Q: What does HSE06 on r2SCAN geometries give for Si-site Sb impurity at the 90-degree Shockley partial dislocation in Si (Fd-3m, #227) (Burgers vector 1/6⟨112⟩, line along ⟨110⟩, glide plane (111), core structure: glide set, with the double-period reconstruction, one defect per 15.4 Å of line) (remark: the same calculation in r2SCAN missed its lab check)?
A: The binding energy to the dislocation (positive if they attract, charge +1) is 0.28 eV.